Computed values

DFT-r2SCAN gives CrPt5P [P4/mmm] (parallel magnetic moments) a magnetic moment of 0.49 μB per atom.

MS-PBEl gives Cr3Pd [Pm-3n] a calculated band gap of 0.00 eV.

DFT-PBEsol gives Sn2HgSeTe2 [Imm2] a formation energy of -0.24 eV per atom.

DFT-HSE06 gives Y4Ir7Pb6 [Im-3m] (on the lattice of Y4Ir7Ge6) a calculated band gap of 0.00 eV.